compound & space group & theory & atomic volume [A^3/atom] \\
\hline
tetragonal K2MnI5Cl & #107 & N12 & 37 \\